DFT results

N8Rb3Si2W2 in #115 / r2SCAN, harmonic / r2SCAN wavenumber of the lowest Γ-point optical phonon (negative when imaginary): 37 cm-1 / r2SCAN maximum zone-center phonon frequency without the nonanalytic correction: 1192 cm-1 / lowest cell-doubling phonon frequency (r2SCAN, negative if imaginary): 13 cm-1 / frequency of the leading phonon instability in r²SCAN (negative, 0 if no mode is unstable): 0 cm-1 / highest r2SCAN phonon frequency: 1196 cm-1 / ⟨ωph⟩ (r2SCAN): 386 cm-1
N3RbZr2 in #164 / r2SCAN, harmonic / r2SCAN wavenumber of the lowest Γ-point optical phonon (negative when imaginary): 70 cm-1 / r2SCAN maximum zone-center phonon frequency without the nonanalytic correction: 619 cm-1 / lowest cell-doubling phonon frequency (r2SCAN, negative if imaginary): 40 cm-1 / frequency of the leading phonon instability in r²SCAN (negative, 0 if no mode is unstable): 0 cm-1 / highest r2SCAN phonon frequency: 657 cm-1 / ⟨ωph⟩ (r2SCAN): 321 cm-1
Co2GeHf in #225 / r2SCAN, harmonic / r2SCAN wavenumber of the lowest Γ-point optical phonon (negative when imaginary): 182 cm-1 / r2SCAN maximum zone-center phonon frequency without the nonanalytic correction: 213 cm-1 / lowest cell-doubling phonon frequency (r2SCAN, negative if imaginary): 95 cm-1 / frequency of the leading phonon instability in r²SCAN (negative, 0 if no mode is unstable): 0 cm-1 / highest r2SCAN phonon frequency: 231 cm-1 / ⟨ωph⟩ (r2SCAN): 175 cm-1
fluorite-type O2Sn / r2SCAN, harmonic / r2SCAN wavenumber of the lowest Γ-point optical phonon (negative when imaginary): 316 cm-1 / r2SCAN maximum zone-center phonon frequency without the nonanalytic correction: 544 cm-1 / lowest cell-doubling phonon frequency (r2SCAN, negative if imaginary): -302 cm-1 / frequency of the leading phonon instability in r²SCAN (negative, 0 if no mode is unstable): -302 cm-1 / highest r2SCAN phonon frequency: 664 cm-1; vs measured: O2Sn (rutile, P42/mnm): highest zone-centre phonon = 777 cm⁻¹ (single crystal, B2g mode)